First-principles data

We ran PBEsol + Boltzmann transport with a constant mean free path on YCoC2 (yttrium cobalt carbide) [Amm2] (relaxed using the r2SCAN functional, a the shortest axis and c the longest) (remark: not checked against measurements) and found that its transverse orbital magnetoresistance Δρ/ρ (averaged over three axes, with field times mean free path at 100 T nm) is 1.2 %, its transverse orbital magnetoresistance Δρ/ρ (averaged over three axes, with field times mean free path at 1000 T nm) is 35 %, its longitudinal orbital magnetoresistance Δρ/ρ (averaged over three axes, with field times mean free path at 100 T nm) is 0.49 % and its longitudinal orbital magnetoresistance Δρ/ρ (averaged over three axes, with field times mean free path at 1000 T nm) is 12 %. When LuRh3C (lutetium rhodium carbide) [Pm-3m] (r²SCAN geometry) is calculated with PBEsol + Boltzmann transport with a constant mean free path (remark: not checked against measurements), the transverse orbital magnetoresistance Δρ/ρ (averaged over three axes, with field times mean free path at 100 T nm) is 1.6 %, the transverse orbital magnetoresistance Δρ/ρ (averaged over three axes, with field times mean free path at 1000 T nm) is 75 %, the longitudinal orbital magnetoresistance Δρ/ρ (averaged over three axes, with field times mean free path at 100 T nm) is 0.26 % and the longitudinal orbital magnetoresistance Δρ/ρ (averaged over three axes, with field times mean free path at 1000 T nm) is 2.6 %. We ran LAK + Boltzmann transport with a constant mean free path on intermetallic ZrTi2Ni9 [R-3m] (r²SCAN geometry) (remark: not checked against measurements) and found that its transverse orbital magnetoresistance Δρ/ρ (averaged over three axes, with field times mean free path at 100 T nm) is 1.2 %, its transverse orbital magnetoresistance Δρ/ρ (averaged over three axes, with field times mean free path at 1000 T nm) is 48 %, its longitudinal orbital magnetoresistance Δρ/ρ (averaged over three axes, with field times mean free path at 100 T nm) is 0.48 % and its longitudinal orbital magnetoresistance Δρ/ρ (averaged over three axes, with field times mean free path at 1000 T nm) is 12 %. When intermetallic RhSn2 [Cmce] (relaxed using the r2SCAN functional, b the shortest axis and a the longest) is calculated with LAK + Boltzmann transport with a constant mean free path (remark: not checked against measurements), the transverse orbital magnetoresistance Δρ/ρ (averaged over three axes, with field times mean free path at 100 T nm) is 4.6 %, the transverse orbital magnetoresistance Δρ/ρ (averaged over three axes, with field times mean free path at 1000 T nm) is 110 %, the longitudinal orbital magnetoresistance Δρ/ρ (averaged over three axes, with field times mean free path at 100 T nm) is 2.4 % and the longitudinal orbital magnetoresistance Δρ/ρ (averaged over three axes, with field times mean free path at 1000 T nm) is 32 %.